r²SCAN gives La2Mg3Zn in R-3m a CIELAB lightness L* of 86, an a* of -4, a CIE b* of 6 and a chroma C* of 8.
r²SCAN predicts that Au5Zn4 in Immm has a CIELAB lightness L* of 89, an a* of 2, a CIE b* of 11 and a chroma C* of 12.
r2SCAN+rVV10 predicts that Cs3Ag2CdCl9 in P-3m1 has a CIELAB lightness L* of 22, an a* of 21, a CIE b* of 8 and a chroma C* of 22.
r²SCAN predicts that Mg3Ni2PdIn3 in P-62m has a CIELAB lightness L* of 78, an a* of 2, a CIE b* of -6 and a chroma C* of 6.